Formula  System  Theory  Remark  Result
amorphous Ga-Zn mixed oxide with a molar Ga-to-Zn ratio of 1:2  Zn atom (neighbours O at 1.88, 1.95, 2.01 and 2.01 Å; nearest metal Zn at 2.89 Å; 2.44 Å from the defect) at interstitial H (charge +1; as a hydroxyl; nearest metals Zn at 2.4 Å, Zn at 2.4 Å, Zn at 2.4 Å, Ga at 2.6 Å and Zn at 2.8 Å)  HSE06 on r2SCAN geometries  such values missed their lab check; a learned potential made the glass; includes a lasting rearrangement of the glass  nuclear quadrupole coupling constant C_Q of ⁶⁷Zn 21.6 MHz; asymmetry parameter η of the electric field gradient tensor 0.79
amorphous In-Zn mixed oxide with a molar In-to-Zn ratio of 1:2  Zn atom (bonded to 4 O; 3.83 Å from the defect) at interstitial H (charge -1; as a hydroxyl; nearest metals Zn at 2.4 Å, Zn at 2.5 Å, Zn at 2.5 Å, Zn at 2.5 Å and In at 3.1 Å)  LAK on r2SCAN geometries  such values missed their lab check; a learned potential made the glass; it may ionize in a larger cell; metals trap two of the electrons, and in HSE06 such forms are almost never as stable as charge +1; includes a lasting rearrangement of the glass; the sign means little, as η is near 1  nuclear quadrupole coupling constant C_Q of ⁶⁷Zn 42.4 MHz
amorphous Ga-Zn oxide (Ga:Zn = 1:5)  Zn atom (bonded to 4 O; 3.92 Å from the defect) at an O vacancy holding one H (charge -1; as H on metal; the missing O was bonded to 1 Ga and 3 Zn; nearest metals Ga at 1.6 Å, Zn at 1.8 Å, Zn at 2.1 Å, Zn at 2.7 Å and Ga at 3.2 Å)  r2SCAN meta-GGA  such values missed their lab check; a learned potential made the glass; metals trap two of the electrons, and in HSE06 such forms are almost never as stable as charge +1; the sign means little, as η is near 1  nuclear quadrupole coupling constant C_Q of ⁶⁷Zn -22.1 MHz; asymmetry parameter η of the electric field gradient tensor 0.97
amorphous In-Zn mixed oxide with a molar In-to-Zn ratio of 1:5  Zn atom (bonded to 4 O; 2.49 Å from the defect) at interstitial H (charge -1; as a hydroxyl; nearest metals Zn at 2.3 Å, Zn at 2.5 Å, Zn at 2.5 Å, Zn at 2.5 Å and In at 2.8 Å)  r2SCAN meta-GGA  such values missed their lab check; a learned potential made the glass; it may ionize in a larger cell; metals trap two of the electrons, and in HSE06 such forms are almost never as stable as charge +1; includes a lasting rearrangement of the glass; the sign means little, as η is near 1  nuclear quadrupole coupling constant C_Q of ⁶⁷Zn 26.9 MHz; asymmetry parameter η of the electric field gradient tensor 0.91